DFT results

Crystal  Space group  System  Theory  Result
LaPtNiSn  R3m  -  PBEsol  orientation-averaged ρλ product 13.55 10⁻¹⁶ Ω m²; ρλ perpendicular to the c-axis 10.80 10⁻¹⁶ Ω m²; ρλ along the c-axis 27.53 10⁻¹⁶ Ω m²; νH 0.344; polycrystalline longitudinal elastic wave velocity vl 3.675 km/s; transverse sound velocity vt of the polycrystalline aggregate 1.793 km/s
tetragonal CdIrZn2  #119  -  PBEsol  orientation-averaged ρλ product 12.71 10⁻¹⁶ Ω m²; ρλ perpendicular to the c-axis 12.61 10⁻¹⁶ Ω m²; ρλ along the c-axis 12.92 10⁻¹⁶ Ω m²; νH 0.392
tetragonal NbAgIn2  #123  -  PBEsol  orientation-averaged ρλ product 20.96 10⁻¹⁶ Ω m²; ρλ perpendicular to the c-axis 21.30 10⁻¹⁶ Ω m²; ρλ along the c-axis 20.30 10⁻¹⁶ Ω m²; νH 0.302; polycrystalline longitudinal elastic wave velocity vl 4.524 km/s; transverse sound velocity vt of the polycrystalline aggregate 2.409 km/s
tetragonal IrIn2  #123  -  PBEsol  orientation-averaged ρλ product 15.91 10⁻¹⁶ Ω m²; ρλ perpendicular to the c-axis 16.56 10⁻¹⁶ Ω m²; ρλ along the c-axis 14.74 10⁻¹⁶ Ω m²; νH 0.317; polycrystalline longitudinal elastic wave velocity vl 3.877 km/s; transverse sound velocity vt of the polycrystalline aggregate 2.007 km/s
tetragonal Ti2ZrZn  #99  -  PBEsol  orientation-averaged ρλ product 11.15 10⁻¹⁶ Ω m²; ρλ perpendicular to the c-axis 9.480 10⁻¹⁶ Ω m²; ρλ along the c-axis 17.23 10⁻¹⁶ Ω m²; νH 0.333; polycrystalline longitudinal elastic wave velocity vl 5.321 km/s; transverse sound velocity vt of the polycrystalline aggregate 2.664 km/s
tetragonal Ni2CuIn  #123  constrained to the Pd2CuIn lattice  r2SCAN  orientation-averaged ρλ product 17.97 10⁻¹⁶ Ω m²; ρλ perpendicular to the c-axis 23.63 10⁻¹⁶ Ω m²; ρλ along the c-axis 12.15 10⁻¹⁶ Ω m²
tetragonal Ti3Ni2Ga  #123  constrained to the Sc3Ni2Ga lattice  PBEsol  orientation-averaged ρλ product 10.38 10⁻¹⁶ Ω m²; ρλ perpendicular to the c-axis 9.487 10⁻¹⁶ Ω m²; ρλ along the c-axis 12.78 10⁻¹⁶ Ω m²
tetragonal Lu2WMo  #99  -  PBEsol  orientation-averaged ρλ product 11.52 10⁻¹⁶ Ω m²; ρλ perpendicular to the c-axis 10.50 10⁻¹⁶ Ω m²; ρλ along the c-axis 14.31 10⁻¹⁶ Ω m²; νH 0.257; polycrystalline longitudinal elastic wave velocity vl 3.633 km/s; transverse sound velocity vt of the polycrystalline aggregate 2.079 km/s
tetragonal WRuNi2  #123  -  PBEsol  orientation-averaged ρλ product 11.23 10⁻¹⁶ Ω m²; ρλ perpendicular to the c-axis 10.62 10⁻¹⁶ Ω m²; ρλ along the c-axis 12.67 10⁻¹⁶ Ω m²; νH 0.295; polycrystalline longitudinal elastic wave velocity vl 5.952 km/s; transverse sound velocity vt of the polycrystalline aggregate 3.208 km/s
hexagonal MgZr3  #187  -  PBEsol  orientation-averaged ρλ product 14.78 10⁻¹⁶ Ω m²; ρλ perpendicular to the c-axis 12.75 10⁻¹⁶ Ω m²; ρλ along the c-axis 21.66 10⁻¹⁶ Ω m²; νH 0.357; polycrystalline longitudinal elastic wave velocity vl 4.433 km/s; transverse sound velocity vt of the polycrystalline aggregate 2.089 km/s
hexagonal SrPtCu  #187  -  PBEsol  orientation-averaged ρλ product 16.29 10⁻¹⁶ Ω m²; ρλ perpendicular to the c-axis 12.72 10⁻¹⁶ Ω m²; ρλ along the c-axis 37.09 10⁻¹⁶ Ω m²; νH 0.320; polycrystalline longitudinal elastic wave velocity vl 3.604 km/s; transverse sound velocity vt of the polycrystalline aggregate 1.852 km/s
tetragonal YInCu  #107  -  PBEsol  orientation-averaged ρλ product 11.46 10⁻¹⁶ Ω m²; ρλ perpendicular to the c-axis 10.27 10⁻¹⁶ Ω m²; ρλ along the c-axis 14.90 10⁻¹⁶ Ω m²; νH 0.289; polycrystalline longitudinal elastic wave velocity vl 4.117 km/s; transverse sound velocity vt of the polycrystalline aggregate 2.244 km/s
tetragonal Hf2LiIn  #123  -  PBEsol  orientation-averaged ρλ product 24.25 10⁻¹⁶ Ω m²; ρλ perpendicular to the c-axis 26.48 10⁻¹⁶ Ω m²; ρλ along the c-axis 20.75 10⁻¹⁶ Ω m²; νH 0.317; polycrystalline longitudinal elastic wave velocity vl 3.713 km/s; transverse sound velocity vt of the polycrystalline aggregate 1.923 km/s
tetragonal ZrIn2Ga  #139  -  PBEsol  orientation-averaged ρλ product 17.38 10⁻¹⁶ Ω m²; ρλ perpendicular to the c-axis 16.73 10⁻¹⁶ Ω m²; ρλ along the c-axis 18.84 10⁻¹⁶ Ω m²; νH 0.228; polycrystalline longitudinal elastic wave velocity vl 4.731 km/s; transverse sound velocity vt of the polycrystalline aggregate 2.809 km/s
tetragonal HfCuAg  #107  -  PBEsol  orientation-averaged ρλ product 19.18 10⁻¹⁶ Ω m²; ρλ perpendicular to the c-axis 14.97 10⁻¹⁶ Ω m²; ρλ along the c-axis 43.80 10⁻¹⁶ Ω m²; νH 0.399